Computed values

compound & space group & method & formation energy [eV/atom] \\
\hline
HfMnSi & Pnma, #62 & r²SCAN & -0.72 \\